DFT results

Formula, Space group, Case, Method, Remark, Result
hexagonal close-packed lithium metal, -, -1% uniaxial strain along [11-20], optB88-vdW, -, minimum optical phonon frequency ω_min at the Γ point (imaginary modes negative) 134.6 cm-1
InAl2NP2, P3m1, on the lattice of GaAl2NP2, DFT-PBE, without LO-TO splitting, top zone-centre optical mode 559 cm-1